At the r2SCAN meta-GGA level, P substituting for As (P_As) (site 7 of 8) in InGa3As4 (indium gallium arsenide) (space group P3m1) (sublattice concentration 1/24) shows a calculated widest gap near the Fermi level of 0.331 eV and a calculated gap between filled and empty levels of 0.331 eV. Measurements on In0.25Ga0.75As (alloy, F-43m) find a band gap of 1.18 eV (film, strained on GaAs, optical measurement).
According to PET-OMat-S (machine-learned potential), a neutral Sc interstitial in ScInO3 (space group R32) (40-atom cell, from the pure elements) has a formation energy of 0.5 eV.